Calculated properties

r2SCAN run on BaPtZn2P [I4mm, no. 107] finished: ε″ (interband, 3 eV) = 14, ε″ (interband, 5 eV) = 7.3
r2SCAN run on BaIr2GaB [I4mm, no. 107] finished: ε″ (interband, 0.5 eV) = 6.7, ε″ (interband, 0.75 eV) = 8.3, ε″ (interband, 1 eV) = 13, ε″ (interband, 1.25 eV) = 23, ε″ (interband, 1.5 eV) = 25, ε″ (interband, 2 eV) = 13
r2SCAN run on Ca4CuGa3 [Pmm2, no. 25] finished: ε″ (interband, 3 eV) = 6.3, ε″ (interband, 5 eV) = 5.3
r2SCAN run on Sr2Pd4In5 [Fmmm, no. 69] finished: ε″ (interband, 0.5 eV) = 91, ε″ (interband, 0.75 eV) = 39, ε″ (interband, 1 eV) = 22, ε″ (interband, 1.25 eV) = 16, ε″ (interband, 1.5 eV) = 16, ε″ (interband, 2 eV) = 11
r²SCAN+rVV10 run on Cs4AgSb2Cl12 [R-3m, no. 166] finished: ε″ (interband, 0.5 eV) = 7.4, ε″ (interband, 0.75 eV) = 4.9, ε″ (interband, 1 eV) = 0.46, ε″ (interband, 1.25 eV) = 0.09, ε″ (interband, 1.5 eV) = 0.78, ε″ (interband, 2 eV) = 0.05
r2SCAN run on Ag5ZnIn [P4/mmm, no. 123] finished: ε″ (interband, 3 eV) = 5.5, ε″ (interband, 5 eV) = 3.6
r2SCAN run on Pt7AlSi2 [I4/mmm, no. 139] finished: ε″ (interband, 3 eV) = 14, ε″ (interband, 5 eV) = 6.9
r2SCAN run on Sr3PdPt8 [R-3m] finished: ε″ (interband, 3 eV) = 10, ε″ (interband, 5 eV) = 5.4
r2SCAN run on ZnIn9Bi2 [P4/mmm] finished: ε″ (interband, 0.5 eV) = 170, ε″ (interband, 0.75 eV) = 118, ε″ (interband, 1 eV) = 73, ε″ (interband, 1.25 eV) = 61, ε″ (interband, 1.5 eV) = 42, ε″ (interband, 2 eV) = 21
r2SCAN run on V4Cr3Al [P4/mmm, no. 123] finished: ε″ (interband, 0.5 eV) = 60, ε″ (interband, 0.75 eV) = 46, ε″ (interband, 1 eV) = 35, ε″ (interband, 1.25 eV) = 25, ε″ (interband, 1.5 eV) = 22, ε″ (interband, 2 eV) = 27
r2SCAN run on rock-salt NbN finished: ε″ (interband, 0.5 eV) = 59, ε″ (interband, 0.75 eV) = 24, ε″ (interband, 1 eV) = 12, ε″ (interband, 1.25 eV) = 8.1, ε″ (interband, 1.5 eV) = 6.2, ε″ (interband, 2 eV) = 5.5
r2SCAN run on U2PtAl3 [P6_3/mmc, no. 194] finished: ε″ (interband, 3 eV) = 15, ε″ (interband, 5 eV) = 9.8
r2SCAN run on L12 YbTl3 finished: ε″ (interband, 0.5 eV) = 131, ε″ (interband, 0.75 eV) = 97, ε″ (interband, 1 eV) = 45, ε″ (interband, 1.25 eV) = 33, ε″ (interband, 1.5 eV) = 21, ε″ (interband, 2 eV) = 8.7
r2SCAN run on Nb4Rh [R-3m, no. 166] finished: ε″ (interband, 3 eV) = 16, ε″ (interband, 5 eV) = 14
r2SCAN run on Pd6Si [Cmcm, no. 63] finished: ε″ (interband, 3 eV) = 14, ε″ (interband, 5 eV) = 5.0
r2SCAN run on HfIn [P2/m] finished: ε″ (interband, 3 eV) = 17, ε″ (interband, 5 eV) = 9.7
r²SCAN+rVV10 run on La8GeAs3Te4 [R-3m, no. 166] finished: ε″ (interband, 0.5 eV) = 2.1, ε″ (interband, 0.75 eV) = 2.5, ε″ (interband, 1 eV) = 1.7, ε″ (interband, 1.25 eV) = 1.7, ε″ (interband, 1.5 eV) = 4.2, ε″ (interband, 2 eV) = 3.5
r2SCAN run on ScRh6Ir [P4/mmm, no. 123] finished: ε″ (interband, 3 eV) = 16, ε″ (interband, 5 eV) = 7.6
r2SCAN run on Y2Al [P6_3/mmc, no. 194] finished: ε″ (interband, 0.5 eV) = 27, ε″ (interband, 0.75 eV) = 23, ε″ (interband, 1 eV) = 25, ε″ (interband, 1.25 eV) = 29, ε″ (interband, 1.5 eV) = 28, ε″ (interband, 2 eV) = 14
r2SCAN run on MgNiIn4 [I4/mcm] finished: ε″ (interband, 3 eV) = 15, ε″ (interband, 5 eV) = 3.4
r2SCAN run on Fe3Rh4 [I4/mmm, no. 139] finished: ε″ (interband, 3 eV) = 20, ε″ (interband, 5 eV) = 6.7
r2SCAN run on TiW3 [Fm-3m, no. 225] finished: ε″ (interband, 3 eV) = 17, ε″ (interband, 5 eV) = 20
r2SCAN run on W2CrAl [Immm, no. 71] finished: ε″ (interband, 3 eV) = 26, ε″ (interband, 5 eV) = 14
r2SCAN run on Ni4Cu3Si [I4/mmm, no. 139] finished: ε″ (interband, 3 eV) = 9.0, ε″ (interband, 5 eV) = 7.1